Compound  Symmetry  Method  Result
MgLaCuZn  F-43m  MS-PBEl  density of states within about 0.2 eV of the Fermi level 0.491 states/eV per atom; mean Fermi velocity 4.461 10⁵ m/s
Sr2Mg2Zn3CuSi4  Cm  PBEsol  mean distance from Zn to its 3 nearest neighbours 2.442 Å; mean distance from Cu to its 3 nearest neighbours 2.392 Å